According to DD-PBE0 on HSE06 geometries, an O-site vacancy in cubic indium oxide (charge +1, spin 1/2, about C1 symmetry, nucleus: In with 5 O at 2.10 to 2.18 Å, 4.12 Å from the atom with the most spin) (remark: probably depends on the cell's size; the isotropic part lacks core polarization) has an A$_{iso}$(¹¹⁵In) of 423 MHz and an axial component of the ¹¹⁵In hyperfine tensor, (A∥ − a$_{iso}$)/2 of 8.91 MHz.